PBEsol predicts that wurtzite Al0.67Sc0.33N with Mg on 4.17% of the cation sites and Ti on 4.17% of the cation sites (stress-free, one quasi-random Al28Sc16Ti2Mg2N48 cell, single domain) (remark: the same calculation in r2SCAN+rVV10 missed its lab check) has a piezoelectric charge constant d33 of 42.8 pm/V, a piezoelectric charge constant d31 of -14.9 pm/V, a piezoelectric charge constant d15 of -2.3 pm/V and a piezoelectric strain coefficient d33,f of a laterally clamped film, along c of 18.27 pm/V.

r2SCAN+rVV10 gives wurtzite-type GaN with lithium substituted on 12.5% and titanium on 25% of the cation sites (stress-free, one quasi-random Ga30Ti12Li6N48 cell, single domain) (remark: this method missed its lab check; functionals disagree widely) a piezoelectric charge constant d33 of 8.8 pm/V and a piezoelectric strain coefficient d33,f of a laterally clamped film, along c of 5.85 pm/V.

HSE06 gives wurtzite-type GaN with strontium substituted on 12.5% and germanium on 12.5% of the cation sites (stress-free, one quasi-random Ga36Sr6Ge6N48 cell, single domain) (remark: the same calculation in r2SCAN+rVV10 missed its lab check) a piezoelectric charge constant d33 of 3.1 pm/V, a piezoelectric charge constant d31 of -1.5 pm/V, a piezoelectric charge constant d15 of -3.9 pm/V and a piezoelectric strain coefficient d33,f of a laterally clamped film, along c of 2.17 pm/V.

PBEsol gives Pca2₁ HfO2 with La on 12.5% and W on 6.25% of the cation sites (stress-free, one quasi-random Hf26La4W2O64 cell, single domain, axis 1 the long one and 3 along the polarization as counted from fluorite) (remark: not checked against measurements) a piezoelectric charge constant d33 of -3.2 pm/V, a piezoelectric charge constant d31 of -6.4 pm/V, a piezoelectric charge constant d32 of -0.2 pm/V, a piezoelectric charge constant d15 of -3.9 pm/V, a piezoelectric charge constant d24 of 6.9 pm/V and a piezoelectric strain coefficient d33,f of a laterally clamped film, along c of -5.13 pm/V.

HSE06 predicts that polar orthorhombic (Pca21) HfO2 with Al on 12.5% of the cation sites and compensating vacancies on 3.12% of the O sites (stress-free, one quasi-random Hf28Al4O62 cell, single domain, axis 1 the long one and 3 along the polarization as counted from fluorite) (remark: not checked against measurements; a more distorted form of the stress-free polar phase is lower; uncertain, as one strain is very soft) has a piezoelectric charge constant d33 of -6.7 pm/V, a piezoelectric charge constant d31 of -11.4 pm/V, a piezoelectric charge constant d32 of 2.2 pm/V, a piezoelectric charge constant d15 of -5.6 pm/V and a piezoelectric charge constant d24 of 2.4 pm/V.

LDA gives wurtzite-type ZnO with lithium substituted on 4.17% and yttrium on 4.17% of the cation sites (stress-free, one quasi-random Zn44Li2Y2O48 cell, single domain) (remark: the same calculation in r2SCAN+rVV10 missed its lab check) a piezoelectric charge constant d33 of 17.4 pm/V, a piezoelectric charge constant d31 of -8.3 pm/V, a piezoelectric charge constant d15 of -14.7 pm/V and a piezoelectric strain coefficient d33,f of a laterally clamped film, along c of 7.68 pm/V.

HSE06 predicts that In-substituted wurtzite GaN (25% cation-site substitution) (stress-free, one quasi-random Ga36In12N48 cell, single domain) (remark: the same calculation in r2SCAN+rVV10 missed its lab check) has a piezoelectric charge constant d33 of 3.6 pm/V, a piezoelectric charge constant d31 of -1.8 pm/V, a piezoelectric charge constant d15 of -3.8 pm/V and a piezoelectric strain coefficient d33,f of a laterally clamped film, along c of 2.61 pm/V.

PBEsol gives Y- and H-doped o-Hf0.5Zr0.5O2 (Pca2₁), Y on 3.12% of cation sites and H on 1.56% of anion sites (stress-free, one quasi-random Zr16Hf15YO63H cell, single domain, axis 1 the long one and 3 along the polarization as counted from fluorite) (remark: not checked against measurements) a piezoelectric charge constant d33 of -2.3 pm/V, a piezoelectric charge constant d31 of -2.2 pm/V, a piezoelectric charge constant d32 of -2.5 pm/V, a piezoelectric charge constant d15 of -2.6 pm/V, a piezoelectric charge constant d24 of 8.4 pm/V and a piezoelectric strain coefficient d33,f of a laterally clamped film, along c of -3.80 pm/V.